Computed values

compound & space group & system & theory & density of states N(E) averaged over approximately E_F ± 0.4 eV [states/eV per atom] \\
\hline
tetragonal Y3Zn & P4/mmm & neutral interstitial O (O_i), 32-site supercell & HISS & 0.852 \\